r²SCAN+rVV10 run on LiBH4·H2O (space group P21/c) finished: m_e* at 11° from c = 0.61 m_e, electron mass in a direction 11° away from the perpendicular to the b–c plane = 0.67 m_e, b-axis electron effective mass = 0.71 m_e
r²SCAN+U run on monoclinic Co5 Mn3 O16 (space group Cm, no. 8) finished: V/N = 10 A^3/atom
r²SCAN+U run on monoclinic Ag2 Ni1 O4 Rh1 (space group P2/m, no. 10) finished: bulk resistivity times mean free path along the axis where the product is largest = 42.4 ×10⁻¹⁶ Ω m², spin polarisation of the current = 100 %
r²SCAN shifted to the HSE06 gap + SOC run on tetragonal Rb2 S4 U1 (space group I4/mmm, no. 139) finished: calculated absorption threshold measured from the band-gap energy = 0.14 eV, direct absorption edge (α = 10 μm⁻¹) = 1.40 eV, optical absorption coefficient for vertical transitions at a wavelength of 589 nm = 12 per μm, limiting efficiency of a 0.5-micrometre-thick solar cell based on the direct absorption spectrum = 28.8 %
r²SCAN run on Li2CdHfF8 (space group I-4) finished: m_h* (ab plane) = 25 m_e, hole mass parallel to the c-axis = 10 m_e
HSE06 run on orthorhombic Ag1 Cs1 Mn1 Te2 (space group Cmme, no. 67) finished: calculated band-gap energy = 2.6 eV
r²SCAN run on Y3Zn3Si2 (space group Cmcm) finished: wavelength of the reflectance dip = 400 nm, reflectance at the dip = 36 %
r²SCAN run on Mg3Ru2RhSn3 (space group P-62m) finished: mean Bader atomic volume of magnesium = 5.6 Å^3, mean Bader atomic volume of ruthenium = 22.9 Å^3, mean Bader atomic volume of rhodium = 26.8 Å^3, mean Bader atomic volume of tin = 22.6 Å^3
r²SCAN run on Y3Fe2Ni7 (space group R-3m) finished: mean Bader atomic volume of yttrium = 14.6 Å^3, mean Bader atomic volume of iron = 12.8 Å^3, mean Bader atomic volume of nickel = 15.0 Å^3
r²SCAN + SOC run on rhombohedral Cd1 O6 Sn1 Tl2 (space group R3, no. 146) finished: SOC-induced valence-band spin splitting = 47 meV, spin splitting of the conduction band = 0.00 meV, CB spin-splitting coefficient α = 0.07 eV Å
r²SCAN+rVV10 run on monoclinic Ca2 Rb3 Te6 U1 (space group C2/m, no. 12) finished: electron effective mass along the a axis = 1.8 m_e, b-axis electron effective mass = 8.7 m_e, out-of-plane (⊥ ab) electron effective mass m* = 30 m_e
r²SCAN run on tetragonal B1 In1 Ti2 Zr1 (space group P4/mmm, no. 123) finished: CIE L* = 79, CIELAB a* = -5, colour coordinate b* = 1, C* value in CIELAB color space = 5
HSE06 run on fluorite CdF2 (space group Fm-3m, no. 225) finished: calculated band-gap energy = 5.2 eV; vs lab value: band gap 8.0 eV (approximate value)
r²SCAN run on tetragonal Ag1 In8 Mg5 (space group I-4, no. 82) finished: spectral width of the indefinite-permittivity range = 0.00 eV, average interband dielectric loss factor ε″ over the 800–2500 nm band = 96
HSE06 run on monoclinic Ca1 O6 V2 (space group C2/c, no. 15) finished: calculated min. direct gap = 4.75 eV, calculated band-gap energy (incl. SOC) = 4.70 eV
r²SCAN+rVV10 run on monoclinic Br6 Hg3 Se2 Zr1 (space group P21/c, no. 14) finished: bulk modulus K = 24 GPa
r²SCAN run on MgRuF6 (space group R-3) finished: ΔH_f = -2.7 eV/atom
r²SCAN run on hexagonal In3 Te3 Y10 (space group P-62m, no. 189) finished: 4d-projected local density of states at the Fermi level per eV per yttrium atom = 0.62, 5s-projected local density of states at the Fermi level per eV per indium atom = 0.005, 5p-projected local density of states at the Fermi level per eV per indium atom = 0.14, 5s-projected local density of states at the Fermi level per eV per tellurium atom = 0.007, 5p-projected local density of states at the Fermi level per eV per tellurium atom = 0.038
r²SCAN+rVV10 run on SnBi2As3 (space group I4/mmm) finished: Sn 5s orbital occupancy per atom = 1.6, occupied Sn 5s band centre relative to E_F = -6.76 eV, Sn 5p orbital occupancy per atom = 2.1, Bi 6s orbital occupancy per atom = 1.9, occupied Bi 6s band centre relative to E_F = -10.91 eV, Bi 6p orbital occupancy per atom = 2.6
r²SCAN run on monoclinic Au1 Ni1 Y2 (space group P21/m, no. 11) finished: volume-normalized absorption cross section of a small nanosphere in water (400–700 nm) = 23 μm²/μm³, volume-normalized absorption cross section of a small nanosphere in water (700–1350 nm) = 6.1 μm²/μm³
r²SCAN run on orthorhombic B4 U1 W1 (space group Pbam, no. 55) finished: V_zz(W) = 8.98 ×10²¹ V/m², W quadrupolar asymmetry parameter η_Q = 0.89
r²SCAN run on tetragonal Cr1 Nb2 Pt9 (space group P4/mmm, no. 123) finished: bulk resistivity times mean free path along the axis where the product is largest = 47.1 ×10⁻¹⁶ Ω m², spin polarisation of the current = 31 %
r²SCAN+U run on Fe11Ga13O32 (space group P-1) finished: Fe 3d orbital occupancy per atom = 6.0, centre of gravity of the occupied Fe 3d states with respect to the top of the valence band = -4.45 eV, Ga 4s orbital occupancy per atom = 0.5, centre of gravity of the occupied Ga 4s states with respect to the top of the valence band = -7.79 eV, Ga 4p orbital occupancy per atom = 0.7, centre of gravity of the occupied Ga 4p states with respect to the top of the valence band = -5.77 eV
r²SCAN+rVV10 run on monoclinic Ac2 Cs3 La1 S6 (space group C2/m, no. 12) finished: band gap pressure coefficient = -35.0 meV/GPa, calculated hydrostatic deformation potential of the gap (dE_g/dlnV) = 1.38 eV, calculated slope of the minimum direct gap vs. ln(V/V_0) = 1.17 eV, bulk modulus = 39.4 GPa